DFT results

## ZrN [Fm-3m], in compression along [110], other stresses relaxed
r2SCAN results
remark: past the first instability in r2SCAN
distance between the Zr-N neighbours that the load stretches most (at 30% compressive strain): 2.353 Å